First-principles data

glassy MgAl₂O₄, reaction Mg-O + HF → Mg-F + H-O of one molecule with one Mg-O bond, one representative 2.2 Å Mg–O bond, attacked Mg bonded to 5 O, leaving O bonded to 2 Al and 2 Mg at 90°, 95° and 106° to the bond, product state by r²SCAN+rVV10 (remark: a learned potential made the glass; other bonds change too; the molecule falls apart with no barrier) -> separation between the Mg under attack and the departing O 3.10 Å, separation between the Mg under attack and the incoming molecule's F 2.09 Å, distance between the attacking molecule's fluorine and the transferring hydrogen 3.60 Å, distance between the leaving O and the transferred H 0.98 Å